Simulation summary

| Compound | Space group | Case | Theory | Remark | Formation enthalpy [eV] |
|---|---|---|---|---|---|
| Ca3MgIn12 | P4/mmm | He_i^{0} defect, 32-site supercell, all Δμ = 0 relative to the elemental phases | r²SCAN | doubtful | 1.86 |